monoclinic Ag4Au4Al intermetallic (space group Cm) (-2% biaxial strain in the (001) plane) was studied in r2SCAN, where its average volume per atom equals 17.0 Å3/atom. As measured, unstrained GaAs (phase not stated) has a hole mass of 0.082 m_e (4 K). Within LDA, wurtzite gallium arsenide (-1.5% biaxial strain in the (11-20) plane) is found to have a hole effective mass (harmonic mean over directions) of 0.098 m0, a strain-induced change in total energy of 5.018 meV per atom and an average in-plane stress (tensile positive) of -2.419 GPa. Within MACE-MPA-0 (machine-learned potential), Ru3Rh2Co2 (space group R-3m) is found to have a bulk modulus B of 256 GPa. Within HSE06, Cr3Si-type Nb3Pt (-2% biaxial strain in the (110) plane) is found to have an average DOS within approximately ±0.2 eV of the Fermi level of 0.926 states/eV per atom, a strain-induced change in total energy of 15.63 meV per atom and an average in-plane stress (tensile positive) of -7.469 GPa. Within PBEsol, Ti8SiC3 (space group R-3m) is found to have an average DOS within approximately ±0.4 eV of the Fermi level of 0.700 states/eV per atom. Within r2SCAN, orthorhombic Ti3CrCN (space group Amm2) (spins up-up-down) (remark: doubtful) is found to have an E − E(FM start) of 8.628 meV per Cr atom. Ag2CdSiS2Se2 (space group C2) (+0.8% uniaxial strain along [010]) was studied in HSE06, where its calculated band-gap energy equals 1.73 eV. trigonal NbMn8Co3 intermetallic (space group P3m1) was studied in r2SCAN (remark: doubtful), where its formation energy from the elements equals 0.27 eV per atom.